First-principles data

r2SCAN with half a core hole gives an O atom (of a hydroxyl; neighbours Ga at 1.89 Å (which has 4 O), Zn at 2.01 Å (5 O); H at 0.971 Å; 0.97 Å from the defect) at interstitial H (charge +1; as a hydroxyl; nearest metals Zn at 2.2 Å, Ga at 2.4 Å, In at 2.7 Å, Ga at 2.8 Å and In at 2.9 Å) in glassy InGaZnO4 (broadened by 1 eV, energy scale aligned to the experimental peak of ZnO) (remark: such values missed their lab check; a learned potential made the glass) a rising-edge energy at 0.25 Mb in the O K-edge absorption spectrum of 533.86 eV, an O K-edge XAS centroid (528–548 eV) of 540.16 eV, an energy position of peak 1 of 3 in the O K-edge X-ray absorption near-edge structure of 537.3 eV, a hν at the 2nd of 3 O K-edge absorption maxima of 539.9 eV and an energy of the 3rd of 3 absorption maxima at the oxygen K edge of 543.6 eV. r2SCAN+rVV10//rev-vdW-DF2 gives Ti(N(CH3)2)2Cp adsorbed on Si-terminated C49-TiSi2(021) (axes a < c < b) (remark: the same calculation in rev-vdW-DF2 missed its lab check; some starts fell apart, so it may be short-lived) a formation energy (reference phases: Ti(s), CH4(g), NH3(g), H2(g)) of 6.74 eV. r2SCAN meta-GGA gives the Pt adatom on Al/Pt-terminated fluorite PtAl2(110) (bulk-truncated surface) (remark: not checked against measurements; this ideal face wouldn't be stable in equilibrium) an effective formation energy E_f,eff at T = 300 °C, referenced to the stoichiometric bulk of 0.07 eV. ωB97M-V//ωB97X-D3(BJ) gives the gas-phase dissociation PCl2(OSiMe3)⁻ → PCl(OSiMe3) + Cl⁻ (remark: not checked against measurements) a reaction energy for dissociation at 0 K of 0.88 eV. DFT (PBEsol) predicts that maldonite (Au2Bi) (cell and coordinates from the r²SCAN meta-GGA) has an areal ballistic conductance for transport normal to the (001) plane of 0.292 ×10¹⁵ S/m², an areal ballistic conductance for transport normal to the (110) plane of 0.308 ×10¹⁵ S/m² and an areal ballistic conductance for transport normal to the (111) plane of 0.307 ×10¹⁵ S/m². HSE06 on r2SCAN geometries predicts that Al migration by the vacancy mechanism in TiB2 (space group P6/mmm) (on Ti's site, paired with a vacancy of Ti) (remark: not checked against measurements; a hybrid on so coarse a k-mesh is unreliable in a metal; activation energies built on it missed their lab check) has an in-plane migration barrier, (001) plane of 5.79 eV. DFT-LDA predicts that polar o-ZrO2 with 6.25% of the cations replaced by Ce (film orientation (111), -2% biaxial strain, Zr30Ce2O64 simulation cell, one quasi-random structure) (remark: not checked against measurements) has a computed bandgap energy (counting any defect levels) of 2.22 eV. rev-vdW-DF2 on r2SCAN+rVV10 geometries predicts that one CO molecule in hydrogenated amorphous silicon carbonitride (SiCN:H) with 39% H (modelled as Si36N22C28H54) (at one cell's bottleneck, in a ring of 13 Si, 10 C and 3 N atoms, centred 1.81 Å from the nearest atom of the undisturbed glass, closest contact O to H 2.27 Å) (remark: not checked against measurements; the glass is a bond-switching model; for the intact gas, which may also react with the glass) has a bottleneck energy of the easiest permeation path through the glass, relative to the permeant in vacuum of 0.52 eV and an E_TS − E_min for diffusion (TS: highest point of the easiest path through the glass, min: lowest-energy site) of 0.81 eV. r2SCAN meta-GGA predicts that a Ga atom (bonded to 4 O at 1.82 to 1.97 Å) in amorphous Ga-Zn-O with Ga:Zn = 5:1 (defect-free, melt-quenched sample 1) (remark: such values missed their lab check; a learned potential made the glass) has a ⁷¹Ga quadrupole coupling constant (C_Q) of 21.2 MHz and an EFG tensor asymmetry of 0.88. PBEsol (partly with r2SCAN force constants) + T-matrix and Boltzmann transport predicts that the Ag_Ga defect in wurtzite gallium mononitride (charge state -2, free-carrier scattering neglected, defect concentration 1 × 10²⁰ cm⁻³, directionally averaged) (remark: the same calculation in r2SCAN missed its lab check on dopants that give free carriers; the defect's scattering is probably a little low) has a k_L (T = 300 K, boundary scattering length 20 nm) of 14.9 W/mK, a k_L (T = 300 K, boundary scattering length 100 nm) of 30.9 W/mK and a k_L (T = 300 K, boundary scattering length 1000 nm) of 51.5 W/mK. r2SCAN + a Boltzmann size-effect model gives cubic Li2RhGa (space group F-43m, #216) ((111) single crystal, transport along [10-1], fully diffuse surface scattering (p = 0)) (remark: not checked against measurements; its bulk resistivity comes from a calculation that missed its lab check) an electrical resistivity at T = 295 K for a square cross-section interconnect line with 5 nm width of 25.5 μΩ·cm, an electrical resistivity at T = 295 K for a square cross-section interconnect line with 10 nm width of 16.9 μΩ·cm and an electrical resistivity at T = 295 K for a square cross-section interconnect line with 20 nm width of 12.4 μΩ·cm. r2SCAN with semicore states gives an O atom (bonded to 3 In and 1 Zn at 2.06 to 2.29 Å) in amorphous indium gallium zinc oxide with an atomic ratio of In:Ga:Zn = 4:2:3 (defect-free, melt-quenched sample 5) (remark: such values missed their lab check; a learned potential made the glass; the sign means little, as η is near 1) a NQCC C_Q for ¹⁷O of -2.38 MHz.